Calculated properties

At the r2SCAN+rVV10 level, isolated iridium atom on a free-standing hexagonal BN monolayer with a quadruple vacancy, formed by removing one B atom and the three atoms bonded to it (where it lands) shows a Bader charge on the Ir atom of -0.30 e, a m_Hirshfeld(Ir) of 0.99 μB, a total spin magnetic moment of 1 μB and a shortest Ir-B distance of 2.13 Å. At the r2SCAN+rVV10 level, single Ir atom on suspended single-layer 1H-MoTe2 with one V_Te in the top face (where it lands from above) shows a Bader charge on the Ir atom of -0.68 e, a m_Hirshfeld(Ir) of 0.37 μB, a total spin magnetic moment of 1 μB, a shortest Ir-Mo distance of 2.38 Å and a shortest Ir-Te distance of 2.83 Å. According to r²SCAN, iridium interstitial in amorphous Si3N4 (charge +1, mean over cells) (remark: a learned potential made the glass) has a Bader charge of iridium (Ir) at the saddle point of the diffusion hop of -0.04 e, a total magnetic moment at the transition state of migration of 0.5 μB, a nearest-neighbour distance of Ir at the migration saddle point of 1.99 Å and an E_strain of the glass (transition state of migration) of 4.02 eV. According to r2SCAN on r2SCAN+rVV10 geometries, a surface Ir atom (bonded to 9 Ir, and to Si of the adsorbate; 1.2 Å below the adsorbate-free surface's top heavy atom) beside reacted SiHCl3 (split into Cl2Si (on Ir and O), H (on O) and Cl (on Ir)) on p(2×2)-O/Ir(111) (0.25 ML, fcc hollow) (coverage 0.98 per nm²) (remark: other products may be lower) has an initial-state Bader charge of Ir (no core hole) of -0.56 e and a Bader atomic charge q(Ir) in the core-hole final state, hole charge counted of -0.68 e. According to r2SCAN+rVV10, single Ir atom on free-standing monolayer 1H-WSe2 with a V_WSe6 vacancy complex (one W and its six Se neighbours missing) (where it lands) has a Bader charge on the Ir atom of -0.78 e, a m_Hirshfeld(Ir) of 0.12 μB, a total spin magnetic moment of 3 μB and a shortest Ir-W distance of 2.39 Å. According to r²SCAN, iridium interstitial in amorphous W2N (relaxed from the largest voids, mean over sites) (remark: a learned potential made the glass) has a Bader partial charge of iridium at rest, not at the saddle point of -0.83 e, an atomic volume of Ir at its relaxed site from Bader analysis of 18.5 Å^3, a magnetic moment of Ir at rest of 0.0 μB and a first-neighbour distance of the Ir atom at its local energy minimum of 2.31 Å. At the r²SCAN level, iridium interstitial in amorphous MoN (relaxed from the largest voids, mean over sites) (remark: a learned potential made the glass) shows a QTAIM charge of Ir at the saddle point of the hop with the smallest migration barrier of -0.06 e, an Ir Bader volume in the transition state for the lowest-barrier migration hop of 17.8 Å^3, a local magnetic moment of Ir at the transition state of the lowest-barrier jump of 0.0 μB and a NN distance of Ir (saddle point, lowest-barrier hop) of 2.01 Å. At the r2SCAN+rVV10 level, Ir adatom on freestanding 1H-MoS2 (monolayer) with one Mo atom substituted by Re (where it lands) shows a Bader charge on the Ir atom of 0.14 e, a m_Hirshfeld(Ir) of 0.00 μB, a total spin magnetic moment of 0 μB, a shortest Ir-S distance of 2.19 Å and a shortest Ir-Re distance of 2.65 Å. According to r²SCAN, an extra Ir atom in amorphous HfO2 (charge +3, mean over cells' lowest sites) (remark: a learned potential made the glass) has a Bader charge on the Ir atom of 1.32 e and a total spin magnetic moment of 0 μB. According to r2SCAN+rVV10, one Ir atom on a free-standing octahedral (1T) TiS2 monolayer missing one S atom from the upper face and a nearest S atom from the lower face (where it lands) has a Bader charge on the Ir atom of -0.81 e, a shortest Ir-S distance of 2.33 Å and a shortest Ir-Ti distance of 2.42 Å. According to r²SCAN, iridium interstitial in amorphous Cu50Ta50 (relaxed from the largest voids, mean over sites) (remark: a learned potential made the glass) has a Bader partial charge of iridium at rest, not at the saddle point of -1.36 e, an atomic volume of Ir at its relaxed site from Bader analysis of 19.9 Å^3, a magnetic moment of Ir at rest of 0.0 μB and a first-neighbour distance of the Ir atom at its local energy minimum of 2.50 Å. At the r²SCAN level, Cu-site Ir at the energy barrier top for 1/6[11-2] shear on (111) in copper (Fm-3m) shows a Bader charge on Ir at the site closest to the fault plane of -0.67 e, a shortest interatomic distance from Ir at the site adjacent to the fault plane (closest site) of 2.513 Å, a net atomic charge of Ir from Bader analysis, far from the fault of -0.68 e, a nearest-neighbor distance of Ir far from the fault of 2.558 Å and a relaxation volume Ω_rel in the bulk-like region distant from the fault of 3.7 Å^3. According to rev-vdW-DF2, single Ir atom on suspended single-layer 1H-NbS2 with one V_S in the top face (where it lands from below) has a Bader charge on the Ir atom of -0.12 e, a m_Hirshfeld(Ir) of 0.00 μB, a total spin magnetic moment of 0 μB, a shortest Ir-S distance of 2.19 Å and a shortest Ir-Nb distance of 2.67 Å. At the r²SCAN level, substitutional Ir on the Ta site in amorphous Ta39Al14N47 (mean over sites) (remark: a learned potential made the glass) shows a Bader charge on the Ir atom of -0.05 e, a volume enclosed by the zero-flux surfaces around Ir of 18.5 Å^3, a local magnetic moment of Ir of 0.0 μB and a first-neighbour distance of the Ir atom of 2.08 Å. According to r2SCAN+rVV10, one Ir atom on free-standing pristine monolayer GaS (where it lands) has a Bader charge on the Ir atom of -0.06 e, a m_Hirshfeld(Ir) of 0.63 μB, a total spin magnetic moment of 1 μB, a shortest Ir-Ga distance of 2.23 Å and a shortest Ir-S distance of 2.28 Å. According to r²SCAN, iridium interstitial in amorphous HfSiO4 (charge -1, mean over cells' lowest sites) (remark: a learned potential made the glass) has a Bader charge on the Ir atom of -0.31 e and a total spin magnetic moment of 0 μB. According to r²SCAN, an extra Ir atom in amorphous Ta36Si14N50 (relaxed from the largest voids, mean over sites) (remark: a learned potential made the glass) has a QTAIM charge of Ir at the saddle point of the hop with the smallest migration barrier of -0.95 e, an Ir Bader volume in the transition state for the lowest-barrier migration hop of 21.1 Å^3, a local magnetic moment of Ir at the transition state of the lowest-barrier jump of 0.0 μB and a NN distance of Ir (saddle point, lowest-barrier hop) of 2.12 Å.